We ran RPBE on In2SnBi (P4mm) (remark: on (001)) and found that its areal double-layer capacitance C_dl from DFT-RPBE is 17.1 μF/cm² and its DFT-RPBE potential of zero charge (pzc) is -0.97 V.
We ran r2SCAN+rVV10 on hexagonal Nd3TaO4Cl6 (P63/m, no. 176) and found that its mean atomic volume is 19.6 Å³ per atom.
We ran r²SCAN on orthorhombic SrPr2O4 (Pnma, no. 62) and found that its ρ_calc is 6.34 g/cc and its ΔE vs. competing phases is 33 meV atom⁻¹.
When orthorhombic La11Rh4In9 (Cmmm, no. 65) is calculated with GGA-PBEsol, the net spin moment is 0.00 μB/atom.
When orthorhombic Ag2MgSiSe4 (Pmn21, no. 31) is calculated with the study of doping limits (r2SCAN+rVV10, against HSE06's band edges), the upper limit of the Fermi level under n-type doping, measured down from the CBM is 1.03 eV and the E_pin(p-type) − E_VBM is -0.02 eV.
When monoclinic Hf3TiN (C2/m, no. 12) is calculated with r²SCAN, the formation energy is -0.78 eV per atom.
When orthorhombic HoNiSi2(131) (Cmcm, no. 63) is calculated with r²SCAN (remark: on (131), N next to Ho and Ni, H to Ho, Ni and Si), the dissociative chemisorption energy of NH3 with fragments on neighbouring sites at the r²SCAN level is -1.04 eV.
When cubic NbSe (Fm-3m, no. 225) (treated as non-magnetic) is calculated with r²SCAN, the theoretical energy gap is 0.00 eV.
When hexagonal SrAg5(11-21) (P6/mmm, no. 191) is calculated with r²SCAN, the WF is 3.56 eV.
When hexagonal Zr3Ru3Ge2B(10-10) (P-62m, no. 189) is calculated with r²SCAN, the surface energy σ is 2.16 J/m^2.
We ran r2SCAN+rVV10 on interstitial F in Mg2TeSe (R3m) (remark: may include the filling of a band) and found that its F binding energy (one added atom) is 3.38 eV.
We ran r²SCAN on monoclinic Lu8Y7MoO18(O2)7 (Cm, no. 8) (remark: the magnetic order is undecided) and found that its max. atomic moment is 0.42 μ_B, its J_s is 0.02 T and its energy advantage of parallel spin alignment over the best alternative arrangement is 0.0 meV per magnetic atom.
We ran RPBE on tetragonal LaPd2Ge2(103) (I4/mmm, no. 139) and found that its RPBE ΔE_ads(*H) is 0.051 eV, its DFT-RPBE CO adsorption energy is -0.52 eV and its RPBE ΔΔE_ads (H − CO) is 0.57 eV.
We ran r2SCANh on rhombohedral ScInTe2 (R-3m, no. 166) and found that its theoretical energy gap is 0.00 eV.
When orthorhombic MoPt3Si4(210) (Pnma, no. 62) is calculated with r²SCAN, the WF is 5.02 eV.
When the (10-10) surface of InMo3Se3 (P63/m) is calculated with r²SCAN, the surface energy σ is 0.11 J/m^2.